First-principles data

| Formula | Theory | Remark | Schottky barrier to the conduction band [eV] | Schottky barrier to the valence band [eV] |
|---|---|---|---|---|
| orthorhombic ZrTe5(010) deposited on cubic GaAs(111)B | r2SCAN+rVV10 with HSE06 band edges | this method failed a lab check: a barrier's change between two metals on one substrate | 1.14 | 0.171 |
| CrSi2-type NbGe2(0001) deposited on orthorhombic RuGa2(010) | r2SCAN+rVV10 with HSE06 band edges | this method failed a lab check: a barrier's change between two metals on one substrate | 0.747 | -0.157 |
| ML GeSe on an Y(0001) electrode | r2SCAN+rVV10 with HSE06 band edges | the sheet didn't stay whole; this method failed a lab check: a barrier's change between two contacts, against spectra | 0.626 | 1.24 |
| tetragonal Sn(110) deposited on tetragonal Si3Ge(210) [diamond structure (310)] | r2SCAN+rVV10 with HSE06 band edges | this method failed a lab check: a barrier's change between two metals on one substrate | 0.516 | 0.309 |